First-principles data

Calculations on GeSbS in Pnna with r2SCAN+rVV10 yield a mean Ge Bader volume of 18.6 Å^3, a mean Sb Bader volume of 33.4 Å^3 and a mean S Bader volume of 34.0 Å^3.

Calculations on C<sub>17</sub>H<sub>15</sub>N<sub>3</sub>O<sub>4</sub>S in P-1, No. 2 with r2SCAN+rVV10 yield a mean C Bader volume of 10.2 Å^3, a mean H Bader volume of 6.3 Å^3, a mean O Bader volume of 16.8 Å^3, a mean N Bader volume of 11.7 Å^3 and a mean S Bader volume of 5.9 Å^3.

With r2SCAN, we obtain for Ru<sub>3</sub>Ga<sub>2</sub>Al in Cmmm, No. 65 a mean Ru Bader volume of 17.9 Å^3, a mean Ga Bader volume of 10.8 Å^3 and a mean Al Bader volume of 5.0 Å^3.

With r2SCAN+U, we obtain for SrMnO<sub>2</sub>Cl in Cmcm, No. 63 a mean Sr Bader volume of 18.1 Å^3, a mean Mn Bader volume of 11.0 Å^3, a mean O Bader volume of 14.8 Å^3 and a mean Cl Bader volume of 33.3 Å^3.